Calculated properties

Formula	Symmetry	Case	Theory	Remark	γ_surf [J/m^2]
hexagonal Co3Mn	P-6m2, No. 187	(11-20) slab, 3.7 Å film	HSE	doubtful: it includes the strain energy of another functional's geometry	0.69
tetragonal FeNb2	I4/mcm, No. 140	(1 0 0) slab, 6.0 Å film	PBEsol+SOC	doubtful: it includes the strain energy of another functional's geometry	3.13
tetragonal RuSb2Y	P4/nmm, No. 129	(1 0 0) slab, 13.0 Å film	HSE	doubtful: it includes the strain energy of another functional's geometry	1.16
monoclinic Ge3MoSiW	Cm, No. 8	(0 1 0) slab, 8.2 Å film	GGA-PBEsol	-	2.36
LaNiGe2	Pnma	(010) surface, 10.5 Å film	r²SCAN	-	1.12
tetragonal Cd2S4SeZn3	I-4m2, No. 119	(1 0 0) slab, 5.9 Å film	GGA-PBEsol	-	0.49
Ni2AuSn2	P3m1	(11-20) surface, 6.4 Å film	r²SCAN	-	1.04
Cu2RhSe4	P2/m	(001) surface, 17.1 Å film	PET-OMat-S (machine-learned potential)	-	0.43
Ga4N3As	Cm	(010) surface, 6.7 Å film	HSEsol	doubtful: it includes the strain energy of another functional's geometry	0.66
tetragonal ClIPb	P4/nmm, No. 129	(1 0 0) slab, 7.1 Å film	DFT-LDA	doubtful: it includes the strain energy of another functional's geometry	0.36
Zr6N5	C2/m	(110) surface, 13.9 Å film	vdW-DF-C09	doubtful: it includes the strain energy of another functional's geometry	2.80
CrFe2Rh	I4/mmm	(100) surface, 3.6 Å film	PET-OMat-S (machine-learned potential)	-	2.50
orthorhombic Ga2Ni2Sr	Fddd, No. 70	(0 0 1) slab, 9.4 Å film	GGA-PBEsol	-	1.51
orthorhombic FeLaSi2	Cmcm, No. 63	(1 0 0) slab, 10.3 Å film	MACE-MPA-0 (machine-learned potential)	-	1.39
WPd5Cu4	P4/mmm	(110) surface, 7.9 Å film	HISS	doubtful: it includes the strain energy of another functional's geometry	1.66
rhombohedral AgAu2RhSc4	R-3m, No. 166	(10-10) slab, 6.8 Å film	HISS	doubtful: it includes the strain energy of another functional's geometry	1.43
tetragonal diiron silicide	P4/mmm, No. 123	(1 1 0) slab, 7.8 Å film	GGA-PBEsol	-	2.32
tetragonal In8Mg	I4/mmm, No. 139	(0 0 1) slab, 9.8 Å film	WC	doubtful: it includes the strain energy of another functional's geometry	0.43
rhombohedral Ga4Mn3	R-3m, No. 166	(0001) slab, 6.5 Å film	GGA-PBEsol	-	1.56
tsumgallite (GaHO2)	-	(0 1 0) slab, 4.5 Å film	HSE	-	1.07
orthorhombic Hg5Se3Te2	Imm2, No. 44	(0 1 0) slab, 11.1 Å film	r2SCAN+D4	-	0.30
TiTaW4	Cmmm	(100) surface, 6.7 Å film	GGA-PBEsol	-	3.25
rhombohedral Bi2Li4Sr	R-3m, No. 166	(10-10) slab, 4.1 Å film	r²SCAN	-	0.67
tetragonal FePt2	I4/mmm, No. 139	(0 0 1) slab, 11.3 Å film	r²SCAN	-	1.59